[r2SCAN] CrLi3H2O2 [#65]: shortest Cr–H distance = 1.78 Å, shortest Li–O distance = 1.95 Å
[r2SCAN] HfZr3Sb4 [R3]: electron occupation of the 5p subshell per antimony atom = 3.5, occupied Sb 5p band centre relative to EF = -3.32 eV